[GGA-PBEsol] Au4InSb3O8 (No. 166) (remark: doubtful: the cell and its end members may not have kept one structure): ΔE_mix vs. R-3m AuInO2 and R-3m AuSbO2 = -12.53 meV per atom